Computed values

Task: estimate the r²SCAN result for interstitial Cl in cubic perovskite SrTaO3 (Pm-3m).
Answer: volume change on inserting one Cl atom 9.8 Å^3 and net spin moment change of the simulation cell after inserting one chlorine atom 0.00 μ_B

Task: estimate the r²SCAN result for an interstitial chlorine atom in ordered Hf₀.₂₅Ti₀.₇₅N (No. 221).
Answer: volume change on inserting one Cl atom 24.3 Å^3 and net spin moment change of the simulation cell after inserting one chlorine atom 0.00 μ_B

Q: What does r²SCAN give for an interstitial chlorine atom in ScWN₃ (No. 161)?
A: The volume change on inserting one Cl atom is 22.3 Å^3 and the net spin moment change of the simulation cell after inserting one chlorine atom is 0.00 μ_B.

Q: What does r²SCAN give for an interstitial chlorine atom in magnesium silicide (Mg₂Si) (No. 62)?
A: The volume change on inserting one Cl atom is 26.7 Å^3 and the net spin moment change of the simulation cell after inserting one chlorine atom is 0.00 μ_B.

Task: estimate the r²SCAN result for interstitial Cl in Cu2ZrSn (P63/mmc).
Answer: volume change on inserting one Cl atom 28.0 Å^3 and net spin moment change of the simulation cell after inserting one chlorine atom 0.00 μ_B

Q: What does r²SCAN give for interstitial Cl in Ru2Ge3 (Pbcn)?
A: The volume change on inserting one Cl atom is 23.4 Å^3 and the net spin moment change of the simulation cell after inserting one chlorine atom is 0.00 μ_B.

Task: estimate the r²SCAN result for an interstitial chlorine atom in ordered TiGe₀.₅Si₁.₅ (No. 20).
Answer: volume change on inserting one Cl atom 29.7 Å^3 and net spin moment change of the simulation cell after inserting one chlorine atom 0.00 μ_B

Task: estimate the r²SCAN result for interstitial Cl in Hf2CN (R-3m) (remark: with one N atom pushed out of its site).
Answer: volume change on inserting one Cl atom 22.3 Å^3

Q: What does r²SCAN give for an interstitial chlorine atom in ordered Cd₀.₂₅Zn₀.₇₅Se (No. 215)?
A: The volume change on inserting one Cl atom is 25.7 Å^3 and the net spin moment change of the simulation cell after inserting one chlorine atom is 1 μ_B.

Q: What does r²SCAN give for an interstitial chlorine atom in zirconium digermanide (ZrGe₂) (No. 63)?
A: The volume change on inserting one Cl atom is 35.8 Å^3 and the net spin moment change of the simulation cell after inserting one chlorine atom is 0.00 μ_B.